AgAlO2 (Pna21), (100) surface, 5.3 Å film; r2SCAN+D3(BJ)-ATM; electron affinity 3.7 eV
CsHSe (R3m), (112̄0) surface, film 16.8 angstroms in thickness; WC; electron affinity 1.7 eV